Formula & Space group & System & Method & Result \\
\hline
HfTiPt2Se8 & - & Nb_{Pt} defect (site 1 of 2) in a sheet, 1/4 substitution & DFT-HSE06 & E_vac − E_CBM 4.6 eV \\
AuBiO2 & P21/m, No. 11 & - & DFT-HSE06 & calculated direct band gap 2.685 eV \\